Computed values

formula  symmetry  system  theory  remark  result
HfZr3S8  R-3m  valence-band holes  HSE06 + spin-orbit coupling  -  Seebeck coefficient α for a doping density of 1e+18/cm³ at 900 K 726 μV/K; Seebeck coefficient α for a doping density of 1e+19/cm³ at 900 K 528 μV/K; Seebeck coefficient α for a doping density of 1e+20/cm³ at 900 K 330 μV/K; Seebeck coefficient α for a doping density of 1e+21/cm³ at 900 K 145 μV/K
Cu2InAlS4  I-4  -  r2SCAN  signs depend on the cell's orientation  piezoelectric constant d14 -4.9 pC/N; piezoelectric constant d15 0.3 pC/N; piezoelectric constant d31 -0.3 pC/N; piezoelectric constant d36 -6.0 pC/N
ZrV3O9  Cc  -  r2SCAN+U and HSE06  signs depend on the cell's orientation  piezoelectric constant e11 -0.18 C/m2; piezoelectric constant e12 -0.20 C/m2; piezoelectric constant e13 -0.10 C/m2; piezoelectric constant e15 -0.09 C/m2; piezoelectric constant e24 0.00 C/m2; piezoelectric constant e26 0.08 C/m2
Ti3B4  Immm  -  HSE06 + spin-orbit coupling  -  intrinsic Seebeck coefficient along the a axis at 300 K -2 μV/K; intrinsic Seebeck coefficient along the a axis at 600 K -3 μV/K; intrinsic Seebeck coefficient along the a axis at 900 K -4 μV/K; intrinsic Seebeck coefficient along the b axis at 300 K -1 μV/K; intrinsic Seebeck coefficient along the b axis at 600 K -4 μV/K; intrinsic Seebeck coefficient along the b axis at 900 K -7 μV/K
SrCuScS3  Cmcm  n-type carriers  r2SCAN + spin-orbit coupling  The undoped crystal's own electrons and holes change the coefficient by 10 μV/K or more up to 10¹⁸ per cm³ at 900 K, and the second set's often at heavier doping and lower temperature too. Those values hang on the gap, and on giving electrons and holes the same relaxation time. r2SCAN usually makes a gap too narrow. HSE06 gives these bands a gap of 1.88 eV  maximum power factor divided by relaxation time at 300 K 4.4 ×10¹⁰ W/(m K² s); maximum power factor divided by relaxation time at 600 K 13 ×10¹⁰ W/(m K² s); maximum power factor divided by relaxation time at 900 K 25 ×10¹⁰ W/(m K² s)
RbH2Cl3  C2/c  -  r2SCAN  -  average Rb vibrational frequency ω_av 58 1/cm; average H vibrational frequency ω_av 1048 1/cm; average Cl vibrational frequency ω_av 118 1/cm
Ca2MgBiSb  Cmc21  -  r2SCAN and r2SCAN+rVV10  -  maximum polar-mode LO frequency ω_LO 273 1/cm
Al2Se2S  C2/m  -  r2SCAN+rVV10  -  frequency of the highest phonon mode 489 1/cm; highest LO phonon frequency at Γ 489 1/cm; average phonon frequency 224 1/cm; Debye temperature from the first moment of the phonon density of states 430 K; maximum phonon gap width Δω_max 7 1/cm; energy of zero-point lattice vibrations 41.7 meV/atom
La2SiO5  C2/c  -  r2SCAN  without LO-TO splitting  ω_max(Γ) 959 1/cm
perovskite LaErO3  -  -  r2SCAN  -  u_rms(O) along a at 298 K 0.094 Å; square root of the b-axis mean-square displacement of O at 298 K 0.107 Å; 298 K rms displacement ⟨u_c²⟩^(1/2) of oxygen atoms 0.094 Å
Na3VO4·3H2O  R3  T = 300 K  r2SCAN  -  lattice thermal conductivity along the a axis 1.6 W/(m·K); κ_L along b 1.6 W/(m·K); κ_lat (c axis) 1.9 W/(m·K)
Ca5Ge3O11  P-1  n-type carriers  HSE06 + spin-orbit coupling  -  maximum power factor divided by relaxation time at 300 K 2.8 ×10¹⁰ W/(m K² s); maximum power factor divided by relaxation time at 600 K 7.6 ×10¹⁰ W/(m K² s); maximum power factor divided by relaxation time at 900 K 13 ×10¹⁰ W/(m K² s)